Computed values

Q: What does r2SCAN give for Lu2Si2O7 in C2/m?
A: The ⟨ε_static⟩ is 8.7, the mean polar optical phonon energy is 71 meV and the mean energy of the phonon modes ⟨Eph⟩ is 55 meV.

Task: estimate the r2SCAN result for CdZn2O3 in Cc.
Answer: ⟨ε_static⟩ 10.6, mean polar optical phonon energy 63 meV and mean energy of the phonon modes ⟨Eph⟩ 37 meV